DFT results

* ZrPtSe$_{4}$ (space group P2/c), -0.5% isotropic strain within the (100) plane: PBE+D3(BJ) largest Pt–ligand distance in the first coordination shell 2.608 Å, ε$_{⊥}$ (normal to the (100) plane) 0.476 %
* CoPt$_{2}$Ni (space group Cmmm): PBEsol largest Pt–ligand distance in the first coordination shell 2.673 Å
* VPtTe4 (space group P2/m), at 2 GPa: PBEsol largest Pt–ligand distance in the first coordination shell 2.718 Å, ΔV/V$_{0}$ -3.512 %
* CoPtSi$_{2}$ (space group Pm), at a pressure of 3 GPa: PBEsol largest Pt–ligand distance in the first coordination shell 2.925 Å, ΔV/V$_{0}$ -1.384 %
* CoPt$_{2}$Ni$_{3}$ (space group Cm), +0.8% isotropic strain within the (100) plane: PBEsol largest Pt–ligand distance in the first coordination shell 2.703 Å, ε$_{⊥}$ (normal to the (100) plane) -0.977 %
* Ti3PtSi4 (space group Pm), -1.5% biaxial strain in the (001) plane: PBEsol largest Pt–ligand distance in the first coordination shell 2.828 Å, ε$_{⊥}$ (normal to the (001) plane) 2.301 %
* Pt$_{3}$Ag (space group Cmmm), uniaxially strained by -0.5% along [001]: PBEsol largest Pt–ligand distance in the first coordination shell 2.795 Å, mean ε$_{trans}$ 0.165 %
* PtAgCuAl (space group Pmmm): r²SCAN largest Pt–ligand distance in the first coordination shell 2.850 Å
* TiPt$_{7}$Si$_{5}$Ge$_{3}$ (space group Pm), uniaxially strained by +0.75% along [100]: PBEsol largest Pt–ligand distance in the first coordination shell 3.082 Å, mean ε$_{trans}$ -0.273 %
* Pt3Cu (space group Pmmm): PBE largest Pt–ligand distance in the first coordination shell 2.807 Å
* Pt$_{3}$IrSi$_{4}$ (space group Cm), uniaxially strained by -1% along [001]: r²SCAN largest Pt–ligand distance in the first coordination shell 2.941 Å, mean ε$_{trans}$ 0.323 %
* PtNi$_{7}$Si$_{8}$ (space group Cm), uniaxially strained by +3% along [010]: PBE largest Pt–ligand distance in the first coordination shell 2.772 Å, mean ε$_{trans}$ -1.216 %